DFT results

* nickeline (NiAs) in P6₃/mmc, No. 194: PBE density of states within about 0.2 eV of the Fermi level 0.599 states/eV per atom, mean Fermi velocity 5.294 10⁵ m/s, Drude plasma energy (mean over directions) 6.381 eV, Drude plasma energy (in the basal plane) 6.346 eV, Drude plasma energy (along c) 6.450 eV, resistivity times mean free path, ρλ (mean over directions) 8.164 10⁻¹⁶ Ω m²
* Ir₂Ni₂SiGe₃ in Pm, No. 6, P = 12 GPa: TPSS (remark: doubtful: the k-mesh, or the interpolation on it, may be too coarse) density of states within about 0.2 eV of the Fermi level 0.340 states/eV per atom
* Fe₃Co₄Pt in I4/mmm, No. 139: r2SCAN density of states within about 0.2 eV of the Fermi level 0.456 states/eV per atom, spin polarisation near the Fermi level -51.32 %, largest spin moment on one atom 3.076 μB
* IrMn in P4/mmm: LDA density of states within about 0.2 eV of the Fermi level 1.184 states/eV per atom, mean Fermi velocity 4.390 10⁵ m/s, spin polarisation near the Fermi level -1.83 %
* VSnS₄ in Cmmm, No. 65: MS2 density of states within about 0.2 eV of the Fermi level 0.256 states/eV per atom, spin polarisation near the Fermi level 66.10 %, largest spin moment on one atom 1.303 μB
* 2H-NbSe₂ in P6₃/mmc, No. 194: r²SCAN+rVV10 density of states within about 0.2 eV of the Fermi level 0.927 states/eV per atom
* Fe₄CoPtNi₂ in P4mm, No. 99: LDA density of states within about 0.2 eV of the Fermi level 1.178 states/eV per atom, spin polarisation near the Fermi level -74.04 %, largest spin moment on one atom 2.786 μB
* MgCu2-type ScAl₂, P = 6 GPa: r2SCAN density of states within about 0.2 eV of the Fermi level 0.540 states/eV per atom
* CoAgZn₂ in P4/mmm, No. 123: PW91 (remark: doubtful) density of states within about 0.2 eV of the Fermi level 0.529 states/eV per atom
* ZrCo₃B₂ in P6/mmm, No. 191, under uniaxial strain of +2% in the [112̄0] direction, other dimensions fixed: PBE density of states within about 0.2 eV of the Fermi level 0.574 states/eV per atom, energy relative to the unstrained cell 5.169 meV/atom, uniaxial stress, positive in tension 7.947 GPa
* VSiC₂ in P6₃mc, No. 186, -1.5% uniaxial strain parallel to [11̄00]: PBEsol density of states within about 0.2 eV of the Fermi level 0.496 states/eV per atom, energy relative to the unstrained cell 2.582 meV/atom, uniaxial stress, positive in tension -5.058 GPa
* Hf₂ZrN₂ in R3m, No. 160: PBE (remark: doubtful: the average over energy may be far from the value at the Fermi level itself, and can even change the other way) density of states within about 0.2 eV of the Fermi level 0.386 states/eV per atom
* TaSi₃C₂Ge₂ in P3m1, No. 156: LDA density of states within about 0.2 eV of the Fermi level 0.224 states/eV per atom
* NaYBi6 in P4/mmm: RPBE density of states within about 0.2 eV of the Fermi level 0.478 states/eV per atom
* CoCuAl2 in P4/mmm, at 10 GPa: LAK density of states within about 0.2 eV of the Fermi level 0.412 states/eV per atom
* CuInSn₂O₆ in Pmm2, No. 25: PBE+U density of states within about 0.2 eV of the Fermi level 0.192 states/eV per atom, spin polarisation near the Fermi level -81.58 %, largest spin moment on one atom 0.172 μB
* Nb₅C₂N₃ in R3̄m, No. 166, P = 8 GPa: rSCAN density of states within about 0.2 eV of the Fermi level 0.406 states/eV per atom
* ScHfCo4 in F-43m: PBEsol density of states within about 0.2 eV of the Fermi level 1.086 states/eV per atom
* B2 NiAl in Pm3̄m, No. 221, P = 2 GPa: PBEsol density of states within about 0.2 eV of the Fermi level 0.402 states/eV per atom, mean Fermi velocity 7.519 10⁵ m/s, Drude plasma energy (mean over directions) 7.313 eV, resistivity times mean free path, ρλ (mean over directions) 7.200 10⁻¹⁶ Ω m²
* MnO in P4₂/mmc, No. 131: r2SCAN (remark: not the ground state) density of states within about 0.2 eV of the Fermi level 0.454 states/eV per atom, mean Fermi velocity 3.361 10⁵ m/s, spin polarisation near the Fermi level 29.08 %, largest spin moment on one atom 3.478 μB; vs observed: MnO (Fm-3m): ordered moment = 4.8 μB (for Mn)
* delta-NbNi₃, (010)-plane biaxial strain: +1.2%: revTPSS density of states within about 0.2 eV of the Fermi level 0.652 states/eV per atom
* MnP-type PdSi: PBE density of states within about 0.2 eV of the Fermi level 0.277 states/eV per atom
* TaNb₃VN₅ in R3m, No. 160, P = 4 GPa: PBEsol density of states within about 0.2 eV of the Fermi level 0.519 states/eV per atom
* B27 TiSi, under uniaxial strain of -3% in the [100] direction, other dimensions fixed: LDA density of states within about 0.2 eV of the Fermi level 0.284 states/eV per atom, energy relative to the unstrained cell 10.60 meV/atom, uniaxial stress, positive in tension -7.913 GPa